- MgCdS2 (P-4m2): DD-r²SCANH calculated electronic band gap 3.95 eV